Computed values

SOGGA run on rhombohedral Ag2 Ga1 Sc4 Zn1(11-20) slab (No. 166), slab thickness = 4.7 Å (remark: doubtful: it includes the strain energy of another functional's geometry) finished: specific surface energy = 1.43 J/m2
r²SCAN run on HgIn2PbCl4 (C2/m), Sn substituting for In, 1 in 6 finished: energy of substitution = 1.29 eV
HSEsol run on Mg4Pt2Ag (R-3m) finished: theoretical E_gap = 0.00 eV
HSE06 run on orthorhombic Cu1 S2 Y1(100) slab (No. 62), slab thickness = 19.9 Å finished: specific surface energy = 0.55 J/m2
AM05 run on Au6CuIn2 (P42/mnm), (100) surface, 8.8 Å film (remark: doubtful: it includes the strain energy of another functional's geometry) finished: specific surface energy = 1.31 J/m2
optB88-vdW run on tetragonal Al5 Co1 Sc1 (No. 123) finished: density of states within about 0.4 eV of the Fermi energy = 0.335 states/eV per atom
AM05 run on tetragonal Au1 Ba1 Sc1 (No. 129) finished: density of states within about 0.2 eV of the Fermi energy = 1.499 states/eV per atom
PBEsol run on Nb3Al2C (P4132), Cr substituting for Nb, 4.17% Cr (remark: doubtful: the moment doesn't fit the electron count, so bands are partly filled on this k-mesh) finished: theoretical HOMO-LUMO gap = 0.000 eV
r²SCAN+SOC run on tetragonal Mg1 Rh5 Ti4(110) slab (No. 123), slab thickness = 8.8 Å finished: WF = 4.33 eV
PBEsol run on ScCuSe2 (C2/m), (001) surface, 11.7 Å film finished: EA = 3.92 eV
SevenNet-l3i5 (machine-learned potential) run on triclinic ordered CdAs0.75P1.25 (No. 1) finished: bulk modulus K = 47 GPa
HSEsol run on tetragonal Au1 Cu5 Ga2 (No. 139), neutral Cu-on-Ga antisite, 32-atom supercell finished: density of states within about 0.4 eV of the Fermi energy = 0.236 states/eV per atom
r²SCAN run on monoclinic ordered Cd0.5Hg0.5Se0.25Te0.75 (No. 6) finished: formation energy per atom = -0.39 eV atom⁻¹
PBEsol run on tetragonal Fe4 Mn1 V5 (No. 123) finished: formation energy per atom = -0.20 eV atom⁻¹
r²SCAN run on Y2RuF2 (I4/mmm), (101) surface, 13.5 Å film finished: WF = 3.48 eV
HSE06 run on tetragonal Cu1 Ni2 Ti1 (No. 123) finished: density of states within about 0.4 eV of the Fermi energy = 0.290 states/eV per atom
r²SCAN run on monoclinic ordered Sc0.375In0.375Ga0.25N (No. 8) finished: a-axis lattice constant = 9.962 Å, lattice parameter b = 4.541 Å, c = 9.145 Å
r²SCAN+rVV10 run on CoNi2Al2 (I4/mmm), (001) surface, 7.2 Å film finished: specific surface energy = 2.76 J/m2
HSE06+D3 run on monoclinic Au1 P1 S2 (No. 6), two-dimensional crystal, 1L finished: theoretical direct gap E_g,dir = 1.832 eV
r²SCAN run on orthorhombic Ga2 Ir1 Zr1 (No. 63), Ti on the Zr site, 1 of 8 replaced finished: density of states within about 0.4 eV of the Fermi energy = 0.434 states/eV per atom
r²SCAN run on trigonal F6 Li1 Rb1 Ru1(11-20) slab (No. 149), slab thickness = 5.3 Å (remark: doubtful: the run may have ended in a false, metastable or unconverged electronic or spin state) finished: magnetization M = 0.22 Bohr magnetons per atom
PBEsol run on rhombohedral barium titanium oxide (No. 160), Ge on the O site, 1 of 21 replaced finished: energy of substitution = 9.42 eV
r²SCAN run on Sr2TlSbO6 (R-3) finished: a-axis lattice constant = 5.896 Å, c = 13.99 Å
r²SCAN+rVV10 run on orthorhombic Mo2 Re1 Se8 Ta1 (No. 25), neutral Mo vacancy (site 1 of 2), 24-atom supercell finished: mean radial displacement of the defect's first coordination shell (positive outward) = 0.029 Å, max. displacement of host atoms = 0.142 Å
r²SCAN+rVV10 run on monoclinic Cu4 O7 P1 Sc4 (No. 8), near pair finished: total spin magnetic moment of the cell = 1.959 Bohr magnetons, largest local spin magnetic moment μ_spin = 0.199 Bohr magnetons
r²SCAN-L run on fct CoPt, Pd on the Pt site, 1 of 16 replaced finished: density of states within about 0.4 eV of the Fermi energy = 1.008 states/eV per atom, spin polarisation in the vicinity of the Fermi level = -61.05 %, total spin magnetic moment of the cell = 36.47 Bohr magnetons, largest local spin magnetic moment μ_spin = 1.934 Bohr magnetons
optB86b-vdW run on Rh1 S3 Sb1, Ni on the Rh site in a sheet, 1 of 8 replaced (remark: doubtful: it includes the strain energy of another functional's geometry) finished: energy of substitution = 0.61 eV
SG4 run on monoclinic Au2 Ba1 Cd1 Mg1 (No. 5) finished: density of states within about 0.4 eV of the Fermi energy = 0.487 states/eV per atom
HSE06 run on orthorhombic Bi1 La4 N1 P2 (No. 63) (remark: doubtful: it includes the strain energy of another functional's geometry) finished: formation energy per atom = -1.55 eV atom⁻¹
LDA run on trigonal Bi4 Cu1 Te7 (No. 164), Ti on the Bi site (site 2 of 2), 1 of 12 replaced finished: energy of substitution = -1.08 eV
HSE06 run on hexagonal Ag2 Au3 Sn3 (No. 193) finished: density of states within about 0.4 eV of the Fermi energy = 0.284 states/eV per atom
PET-OMat-S (machine-learned potential) run on Sr2CaRuO6 (P21/c), Bi substituting for Ru, 1 in 4 finished: energy of substitution = 0.85 eV